Calculated properties

tetragonal Cr2FeO4
functional: r2SCAN+U
bipolar splitting: 0.00 eV

spinel CdCr2Se4
functional: r2SCAN
bipolar splitting: 0.00 eV

Cl5FeTl3 in I4/mcm
functional: r2SCAN
bipolar splitting: 0.00 eV

Al2CoFe3O8 in Imm2
functional: r2SCAN+U
bipolar splitting: 1.3 eV